Simulation summary

Crystal, Symmetry, System, Theory, Remark, Phonon thermal conductivity perpendicular to the c-axis at 300 K [W/m·K]
otavite (CdCO3), "R-3c, #167", uniaxial [0001] strain of -0.75%, DFT-PBEsol, doubtful, 4.139